Simulation summary

Crystal  Case  Method  Remark  Result
gas-phase reaction Pt(EtCp)Me3 → PtMe3 + EtCp  -  a collision-limit estimate on ωB97M(2)//PBE0-D3(BJ)  not checked against measurements; far from the other functionals  log10 of the upper-bound first-order rate constant (s⁻¹) in the high-pressure limit at 200 °C -16.6; log10 of the upper-bound first-order rate constant (s⁻¹) in the high-pressure limit at 300 °C -10.0; log10 of the upper-bound first-order rate constant (s⁻¹) in the high-pressure limit at 400 °C -5.3
gas-phase reaction [W(OEt)5]2 → 2 W(OEt)5  -  a collision-limit estimate on ωB97M(2)//PBE0-D3(BJ)  not checked against measurements; a ground state's spin is unsure  log10 of the upper-bound first-order rate constant (s⁻¹) in the high-pressure limit at 200 °C 3.3; log10 of the upper-bound first-order rate constant (s⁻¹) in the high-pressure limit at 300 °C 6.5; log10 of the upper-bound first-order rate constant (s⁻¹) in the high-pressure limit at 400 °C 8.7
gas-phase reaction GeCl3(OSiMe3) → GeCl3 + OSiMe3  -  a collision-limit estimate on ωB97M(2)//PBE0-D3(BJ)  not checked against measurements  log10 of the upper-bound first-order rate constant (s⁻¹) in the high-pressure limit at 200 °C -29.1; log10 of the upper-bound first-order rate constant (s⁻¹) in the high-pressure limit at 300 °C -20.6; log10 of the upper-bound first-order rate constant (s⁻¹) in the high-pressure limit at 400 °C -14.6
the gas-phase reaction InHI2 → InI2 + H  -  a collision-limit estimate on ωB97M-V//PBE0-D3(BJ)  not checked against measurements  log10 of the upper-bound first-order rate constant (s⁻¹) in the high-pressure limit at 200 °C -13.2; log10 of the upper-bound first-order rate constant (s⁻¹) in the high-pressure limit at 300 °C -8.0; log10 of the upper-bound first-order rate constant (s⁻¹) in the high-pressure limit at 400 °C -4.4
the gas-phase reaction BMe2(hfac) → BMe2 + hfac  hfac: hexafluoroacetylacetonato  a collision-limit estimate on r2SCAN-D4//PBE0-D3(BJ)  not checked against measurements  log10 of the upper-bound first-order rate constant (s⁻¹) in the high-pressure limit at 200 °C -36.4; log10 of the upper-bound first-order rate constant (s⁻¹) in the high-pressure limit at 300 °C -26.3; log10 of the upper-bound first-order rate constant (s⁻¹) in the high-pressure limit at 400 °C -19.2
gas-phase reaction SeMeCl → SeCl + Me  -  a collision-limit estimate on r2SCAN-D4//PBE0-D3(BJ)  not checked against measurements  log10 of the upper-bound first-order rate constant (s⁻¹) in the high-pressure limit at 200 °C -9.2; log10 of the upper-bound first-order rate constant (s⁻¹) in the high-pressure limit at 300 °C -4.6; log10 of the upper-bound first-order rate constant (s⁻¹) in the high-pressure limit at 400 °C -1.4
the gas-phase reaction InCl2Br → InClBr + Cl  -  a collision-limit estimate on PBE0-D3(BJ)  not checked against measurements  log10 of the upper-bound first-order rate constant (s⁻¹) in the high-pressure limit at 200 °C -21.5; log10 of the upper-bound first-order rate constant (s⁻¹) in the high-pressure limit at 300 °C -14.8; log10 of the upper-bound first-order rate constant (s⁻¹) in the high-pressure limit at 400 °C -10.0
gas-phase reaction Ti(SiH3)Cl3 → TiCl3 + SiH3  -  a collision-limit estimate on ωB97M(2)//PBE0-D3(BJ)  not checked against measurements  log10 of the upper-bound first-order rate constant (s⁻¹) in the high-pressure limit at 200 °C -0.8; log10 of the upper-bound first-order rate constant (s⁻¹) in the high-pressure limit at 300 °C 2.5; log10 of the upper-bound first-order rate constant (s⁻¹) in the high-pressure limit at 400 °C 4.8
the gas-phase reaction GeMe3(NCO) → GeMe3 + NCO  -  a collision-limit estimate on r2SCAN-D4//PBE0-D3(BJ)  not checked against measurements  log10 of the upper-bound first-order rate constant (s⁻¹) in the high-pressure limit at 200 °C -28.8; log10 of the upper-bound first-order rate constant (s⁻¹) in the high-pressure limit at 300 °C -20.6; log10 of the upper-bound first-order rate constant (s⁻¹) in the high-pressure limit at 400 °C -14.9
the gas-phase reaction TaI5 → TaI4 + I  -  a collision-limit estimate on ωB97M(2)//PBE0-D3(BJ)  not checked against measurements  log10 of the upper-bound first-order rate constant (s⁻¹) in the high-pressure limit at 200 °C -3.5; log10 of the upper-bound first-order rate constant (s⁻¹) in the high-pressure limit at 300 °C 0.0; log10 of the upper-bound first-order rate constant (s⁻¹) in the high-pressure limit at 400 °C 2.6
the gas-phase reaction Hf(MeCp)H3 → Hf(MeCp)H2 + H  -  a collision-limit estimate on ωB97M(2)//PBE0-D3(BJ)  not checked against measurements  log10 of the upper-bound first-order rate constant (s⁻¹) in the high-pressure limit at 200 °C -19.4; log10 of the upper-bound first-order rate constant (s⁻¹) in the high-pressure limit at 300 °C -13.0; log10 of the upper-bound first-order rate constant (s⁻¹) in the high-pressure limit at 400 °C -8.4
gas-phase reaction CF3 → CF2 + F  -  a collision-limit estimate on CCSD(T)//PBE0-D3(BJ)  not checked against measurements  log10 of the upper-bound first-order rate constant (s⁻¹) in the high-pressure limit at 200 °C -21.1; log10 of the upper-bound first-order rate constant (s⁻¹) in the high-pressure limit at 300 °C -14.4; log10 of the upper-bound first-order rate constant (s⁻¹) in the high-pressure limit at 400 °C -9.7
gas-phase reaction Co(CF3)(CO)4 → Co(CO)4 + CF3  -  a collision-limit estimate on r2SCAN-D4//PBE0-D3(BJ)  not checked against measurements  log10 of the upper-bound first-order rate constant (s⁻¹) in the high-pressure limit at 200 °C -2.1; log10 of the upper-bound first-order rate constant (s⁻¹) in the high-pressure limit at 300 °C 1.8; log10 of the upper-bound first-order rate constant (s⁻¹) in the high-pressure limit at 400 °C 4.5
gas-phase reaction Hf(NiPr2)4 → Hf(NiPr2)3 + NiPr2  -  a collision-limit estimate on PBE0-D3(BJ)  not checked against measurements; the functionals disagree widely  log10 of the upper-bound first-order rate constant (s⁻¹) in the high-pressure limit at 200 °C -15.6; log10 of the upper-bound first-order rate constant (s⁻¹) in the high-pressure limit at 300 °C -9.1; log10 of the upper-bound first-order rate constant (s⁻¹) in the high-pressure limit at 400 °C -4.5
gas-phase reaction Co(iPr-amd)3 → Co(iPr-amd)2 + iPr-amd  iPr-amd: N,N'-diisopropylacetamidinato  a collision-limit estimate on PBE0-D3(BJ)  not checked against measurements; the functionals disagree widely; at the collision or kT/h limit  log10 of the upper-bound first-order rate constant (s⁻¹) in the high-pressure limit at 300 °C 13.1; log10 of the upper-bound first-order rate constant (s⁻¹) in the high-pressure limit at 400 °C 13.1
gas-phase reaction [SrF2]2 → 2 SrF2  -  a collision-limit estimate on CCSD(T)//PBE0-D3(BJ)  not checked against measurements  log10 of the upper-bound first-order rate constant (s⁻¹) in the high-pressure limit at 200 °C -13.6; log10 of the upper-bound first-order rate constant (s⁻¹) in the high-pressure limit at 300 °C -8.0; log10 of the upper-bound first-order rate constant (s⁻¹) in the high-pressure limit at 400 °C -4.2
gas-phase reaction Fe(guan)3 → Fe(guan)2 + guan  guan: N,N'-diisopropyl-2-dimethylamidoguanidinato  a collision-limit estimate on ωB97M(2)//PBE0-D3(BJ)  not checked against measurements; a ground state's spin is unsure  log10 of the upper-bound first-order rate constant (s⁻¹) in the high-pressure limit at 200 °C 4.7; log10 of the upper-bound first-order rate constant (s⁻¹) in the high-pressure limit at 300 °C 7.8; log10 of the upper-bound first-order rate constant (s⁻¹) in the high-pressure limit at 400 °C 10.0
the gas-phase reaction Pt(allyl)2 → Pt(allyl) + allyl  -  a collision-limit estimate on r2SCAN-D4//PBE0-D3(BJ)  not checked against measurements  log10 of the upper-bound first-order rate constant (s⁻¹) in the high-pressure limit at 200 °C -20.0; log10 of the upper-bound first-order rate constant (s⁻¹) in the high-pressure limit at 300 °C -12.8; log10 of the upper-bound first-order rate constant (s⁻¹) in the high-pressure limit at 400 °C -7.8
gas-phase reaction V(NtBu)I3 → V(NtBu)I2 + I  -  a collision-limit estimate on ωB97M-V//PBE0-D3(BJ)  not checked against measurements; unsure, as CCSD(T) disagrees  log10 of the upper-bound first-order rate constant (s⁻¹) in the high-pressure limit at 200 °C -0.7; log10 of the upper-bound first-order rate constant (s⁻¹) in the high-pressure limit at 300 °C 2.6; log10 of the upper-bound first-order rate constant (s⁻¹) in the high-pressure limit at 400 °C 4.9
the gas-phase reaction SiF3(OMe) → SiF2(OMe) + F  -  a collision-limit estimate on ωB97M-V//PBE0-D3(BJ)  not checked against measurements  log10 of the upper-bound first-order rate constant (s⁻¹) in the high-pressure limit at 200 °C -57.5; log10 of the upper-bound first-order rate constant (s⁻¹) in the high-pressure limit at 300 °C -44.3; log10 of the upper-bound first-order rate constant (s⁻¹) in the high-pressure limit at 400 °C -35.1
gas-phase reaction ZnH(NMe2) → Zn(NMe2) + H  -  a collision-limit estimate on r2SCAN-D4//PBE0-D3(BJ)  not checked against measurements  log10 of the upper-bound first-order rate constant (s⁻¹) in the high-pressure limit at 200 °C -19.6; log10 of the upper-bound first-order rate constant (s⁻¹) in the high-pressure limit at 300 °C -13.3; log10 of the upper-bound first-order rate constant (s⁻¹) in the high-pressure limit at 400 °C -8.8
gas-phase reaction NiCl2(OMe2) → NiCl2 + Me2O  -  a collision-limit estimate on CCSD(T)//PBE0-D3(BJ)  not checked against measurements; the program warned about an electronic state  log10 of the upper-bound first-order rate constant (s⁻¹) in the high-pressure limit at 200 °C 4.4; log10 of the upper-bound first-order rate constant (s⁻¹) in the high-pressure limit at 300 °C 6.5; log10 of the upper-bound first-order rate constant (s⁻¹) in the high-pressure limit at 400 °C 8.0
gas-phase reaction InMe2(OPh) → InMe2 + OPh  -  a collision-limit estimate on ωB97M(2)//PBE0-D3(BJ)  not checked against measurements  log10 of the upper-bound first-order rate constant (s⁻¹) in the high-pressure limit at 200 °C -12.9; log10 of the upper-bound first-order rate constant (s⁻¹) in the high-pressure limit at 300 °C -7.3; log10 of the upper-bound first-order rate constant (s⁻¹) in the high-pressure limit at 400 °C -3.3
gas-phase reaction BEtCl2 → BEtCl + Cl  -  a collision-limit estimate on ωB97M(2)//PBE0-D3(BJ)  not checked against measurements  log10 of the upper-bound first-order rate constant (s⁻¹) in the high-pressure limit at 200 °C -39.2; log10 of the upper-bound first-order rate constant (s⁻¹) in the high-pressure limit at 300 °C -29.3; log10 of the upper-bound first-order rate constant (s⁻¹) in the high-pressure limit at 400 °C -22.4